Simulation summary

Within r²SCAN+D3(BJ), 15R-ZnS is found to have a theoretical maximum bandgap in the neighbourhood of the Fermi energy of 2.833 eV and a theoretical occupied-unoccupied gap of 2.833 eV. Experimentally, ZnS (phase not stated) has a band gap of 3.54 eV (298 K).
Ti4TaRu5 (P4/mmm) was studied in MACE-MPA-0 (machine-learned potential) (remark: without LO-TO splitting), where its ω_max(Γ) equals 338 cm^-1.
A (110)-oriented surface of Pd5Ge (C2/m) (13.3 Å thick layer) was studied in HSE06, where its work function equals 4.99 eV.
Within TM, AlInGa6Te4Se4 (P1) is found to have a theoretical band gap Eg of 0.73 eV.
Sc3Ru2Ir (P4/mmm) was studied in r²SCAN, where its cell length a equals 3.200 Å, its unit-cell edge length c equals 9.620 Å, its crystal density equals 8.920 g/cm³, its mean nearest-neighbour distance equals 2.765 Å and its min. internuclear distance equals 2.757 Å.
Antimony incorporated on the tin sublattice (Sb_Sn) (site 3 of 3) in AuCuSn2 (P-1) (sublattice concentration 1/12) was studied in r²SCAN+SOC (remark: doubtful: it includes the strain energy of another functional's geometry), where its ΔE_sub equals 0.18 eV.
Within r²SCAN-L, Ti6Pb2O (P-3m1) is found to have an electronic density of states near the Fermi level (within about 0.4 eV) of 1.023 states/eV per atom.
Pt3CuAl2 (P4/mmm) was studied in MACE-MPA-0 (machine-learned potential), where its GH equals 56.13 GPa, its E_Hill equals 152.7 GPa, its single-crystal elastic constant C11 equals 260.7 GPa, its single-crystal elastic constant C12 equals 131.6 GPa, its single-crystal elastic constant C13 equals 161.6 GPa and its single-crystal elastic constant C33 equals 213.2 GPa.
Within HISS, a (100) film of SrO2 (about 10 Å thick, with Se for the outermost O) is found to have a theoretical Eg^dir of 3.230 eV.
Within OFR2, germanium incorporated on the arsenic sublattice (Ge_As) (next to 1 As and 3 Re) in Re3As7 (Im-3m) (sublattice concentration 1/28) (remark: doubtful: it includes the strain energy of another functional's geometry) is found to have a ΔE_sub of -0.59 eV.
Within LDA, a (10-10)-oriented surface of CdO (P63/mmc) (10.0 Å thick layer) (remark: doubtful: it includes the strain energy of another functional's geometry) is found to have a γ_surf of 1.10 J/m^2. When CdO (Fm-3m) is measured, the mean surface energy is 0.5 J/m² (rough surface enthalpy from heat of dissolution of powder, heat of solution calorimetry).
Within TASK, ThNpO2Se2 (Imma) is found to have a highest spin magnetic moment among all atomic sites of 3.306 Bohr magnetons.
Within HSE06, MnVSn2Se8 (P-1) (remark: not the ground state; doubtful: it includes the strain energy of another functional's geometry) is found to have an E_f of -0.49 eV atom⁻¹.
Within r²SCAN, a neutral Ca vacancy in Ca2LaFeO6 (R-3) (40-atom cell) (remark: not the ground state) is found to have a total spin moment per cell of 14 Bohr magnetons and a highest spin magnetic moment among all atomic sites of 2.514 Bohr magnetons.
Within r²SCAN+rVV10, a neutral La vacancy (14-fold site) in La9Co2Sn3 (P-3m1) (28-atom cell) is found to have an electronic density of states near the Fermi level (within about 0.4 eV) of 0.818 states/eV per atom.
Silver incorporated on the copper sublattice (Ag_Cu) (next to 3 Co and 9 Cu) in CoNi4Cu3 (P3m1) (x_Ag = 8.33%) was studied in GGA-PBEsol, where its electronic density of states near the Fermi level (within about 0.4 eV) equals 1.112 states/eV per atom, its spin polarisation in the vicinity of the Fermi level equals -57.93 % and its highest spin magnetic moment among all atomic sites equals 1.687 Bohr magnetons.